DFT results

- pristine (111) facet of Ni, ordered monolayer of the phosphonic acid C11H25O4P (R-PO(OH)2 → RPO3H* + ½ H2, R = 11-hydroxyundecyl), 3.21 molecules/nm², 1 per cell: BEEF-vdW on rev-vdW-DF2 geometries (remark: not checked against measurements; uncertain by about 0.2 μB) adsorption-induced change in the spin magnetic moment of the ferromagnetic slab 0.2 μB per molecule